Simulation summary

* CaZn2Si4As6 in #149: PBEsol density 4.44 g/cm³, energy above competing phases 206 meV/atom
* KNaNb2Se4 in #164: r2SCAN+rVV10 bulk modulus 69 GPa
* MgZr3N4 in #221, spin-orbit: if heavy: phonons alone in r2SCAN, at 300 K phonon-limited resistivity at 300 K in r2SCAN, with any correction for spin-orbit coupling 16.82 μΩ cm, mean free path of electrons at 300 K in r2SCAN, with any correction for spin-orbit coupling 8.1 nm
* Y2ZrS5 in #62: r2SCAN+rVV10 formation energy -2.22 eV/atom
* molybdenum(VI) oxide-II: perturbation theory for phonon-assisted absorption (PBEsol, moved to HSE06's band edges) phonon-assisted absorption coefficient 0.2 eV above the gap at 10 K 325.9 per cm, phonon-assisted absorption coefficient just above the gap 555.8 per cm
* Tl2SrF4 in #139: rev-vdW-DF2 volume 20.4 Å³/atom
* HfSi2 in Fddd, start: r²SCAN: G0W0@r2SCAN lifetime of electrons at 2 eV by G0W0 15.6 fs, inelastic mean free path of electrons at 2 eV by G0W0 10.0 nm, lifetime of holes at 2 eV by G0W0 10.2 fs, inelastic mean free path of holes at 2 eV by G0W0 4.7 nm, inelastic mean free path of electrons at 5 eV by G0W0 1.8 nm
* Ti3Zn4Al5 in #47, spin-orbit: if heavy: r²SCAN phonon-limited resistivity at 300 K along the best direction in r2SCAN, with any correction for spin-orbit coupling 7.88 μΩ cm, ratio of the highest to the lowest resistivity by direction in r2SCAN, with any correction for spin-orbit coupling 1.21, phonon-limited resistivity at 77 K by Ziman's formula in r2SCAN, with any correction for spin-orbit coupling 0.77 μΩ cm, rise of the phonon-limited resistivity with temperature at 300 K in r2SCAN, with any correction for spin-orbit coupling 0.403 % per K, Drude lifetime of the electrons at 300 K in r2SCAN, with any correction for spin-orbit coupling 24.4 fs, plasma energy in r2SCAN, with any correction for spin-orbit coupling 4.76 eV
* perovskite lanthanum hafnium oxynitride: r²SCAN shear modulus 103 GPa, Young's modulus 261 GPa
* Au3NbTe4 in P-43m, temperature: 900, bands: hse06, doping: 19: r2SCAN's bands fitted to HSE06's (with spin-orbit coupling) band gap of the bands used, in HSE06 with spin-orbit coupling, negative for an overlap 1.46 eV
* CaY2O4 in #227: DD-RSH-CAM with spin-orbit coupling computed band gap 7.36 eV
* CsGaHf2O6 in #71: r2SCANh computed least direct gap 5.50 eV, density 6.65 g/cm³, energy above competing phases 96 meV/atom
* La2GeS in #141, (100) face: r²SCAN surface energy 0.66 J/m2
* LuW2C3 in #194: r2SCAN with the coupling to phonons Sommerfeld coefficient γ in r2SCAN 8.92 mJ/(mol K²)
* Ni3Ti-type ZrPd3: r2SCAN+rVV10 shear modulus 89 GPa, Young's modulus 233 GPa
* VW2B6 in #166: r²SCAN formation energy -0.49 eV/atom
* Be8GeSi2As2Se7 in #31: r²SCAN free path beyond which half of the heat is carried at 300 K by the Boltzmann equation in r2SCAN 133.2 nm, mean lattice thermal conductivity with one isotope of each element at 300 K by the Boltzmann equation in r2SCAN 72.09 W/(m K), share of the heat-carrying phonons' scattering that is by four-phonon collisions at 300 K by the Boltzmann equation in r2SCAN 6.9 %, rise in the lattice thermal conductivity in r2SCAN at 300 K with one isotope of each element 54.9 %
* TiTaN2 in #194: r²SCAN shear modulus 190 GPa, Young's modulus 474 GPa
* SnTaS2 in #194, element: Sn: r2SCAN+rVV10 range of the isomer shifts of ¹¹⁹Sn's sites 0.00 mm/s, quadrupole splitting of ¹¹⁹Sn 1.28 mm/s
* ZrTi2B6 in #191: r²SCAN formation energy -1.06 eV/atom
* PZT 75/25 (Pb4Zr3TiO12) in #6: HSE06 electronic permittivity 5.24, lowest optical vibration at Γ 30 cm⁻¹, highest vibration at Γ, with the longitudinal shift 781 cm⁻¹
* epsilon-niobium mononitride in #194, (10-11) face: r²SCAN surface energy 1.90 J/m2
* quartz-type boron phosphate: r2SCAN+rVV10 formation energy -2.50 eV/atom
* LiMgAlF6 in P-31c: r²SCAN density 3.25 g/cm³, energy above competing phases 7 meV/atom, cohesive energy 5.07 eV/atom